| Formula | Symmetry | Method | Result |
|---|---|---|---|
| MnK$_4$SbCl$_3$ | P4/nmm | PBE | computed band gap 0.62 eV |
| UW2B6 | R-3m | r²SCAN | mean atomic volume 9.7 Å³/atom |